Within r²SCAN+rVV10, C<sub>12</sub>H<sub>11</sub>NO<sub>2</sub>S [P-1, no. 2] is found to have a minimum carbon–hydrogen bond distance d<sub>min</sub> of 1.08 Å, a minimum carbon–nitrogen bond distance d<sub>min</sub> of 1.16 Å, a first-neighbor distance r(C–C) of 1.22 Å, a minimum carbon–oxygen bond distance d<sub>min</sub> of 1.34 Å and a minimum carbon–sulfur bond distance d<sub>min</sub> of 1.66 Å.

Cs<sub>2</sub>Te<sub>2</sub>O<sub>5</sub> [Pbca, no. 61] was studied in DFT-r2SCAN, where its minimum tellurium–oxygen bond distance d<sub>min</sub> equals 1.83 Å and its minimum cesium–oxygen bond distance d<sub>min</sub> equals 3.07 Å.